Crystal & Space group & Method & Calculated onset–gap separation (E_onset − E_gap) [eV] & Absorption threshold for vertical transitions at α = 10 μm⁻¹ [eV] & Direct contribution to the absorption coefficient at 589 nm [per μm] & Theoretical maximum power conversion efficiency of a 0.5 μm thick solar cell from direct absorption [%] \\
\hline
RbKCdPb & Ama2 & r2SCAN shifted to the HSE06 gap & 0.27 & 1.40 & 79 & 6.3 \\